DFT results

r2SCAN+rVV10 predicts that the reaction O-H* + PH3 → O-PH2* + H2 on non-crystalline SiO2 with 4.1 surface OH groups per square nanometer (simulation cell cross-section 1.45 nm²) (remark: one patch of a glass that a learned potential made; the slab has a lower form) has a qB(reacting O, TS) from Bader charge analysis of -1.44 e and a qB(reacting P, TS) from Bader charge analysis of 1.56 e.